Crystal, Symmetry, Case, Method, Remark, Conduction band minimum below the vacuum level [eV]
MoSTe, -, sheet, DFT (PBEsol), doubtful, 4.74
LiInS2, R3m, "(11-20) surface, 7.5 Å film", DFT (PBEsol), -, 3.92
LaNaOSe, R3m, "(11-20) face, 6.0 Å thick", HSE06@PBE, -, 2.22
BiInBr6, -, two-dimensional structure, LAK, -, 3.81
HfSeS, P3m1, "sheet, 1 layer", PBE+D3(BJ), -, 5.00
YLaO3, P3m1, "(11-20) face, 9.5 Å thick", DFT (PBE), -, 1.34
CuPt-ordered GaP0.5As0.5, -, "(11-20) face, 5.9 Å thick", DFT (PBEsol), -, 4.98
Ga3PAsSb, P3m1, "(11-20) surface, 4.1 Å film", PBE+D3(BJ), -, 3.47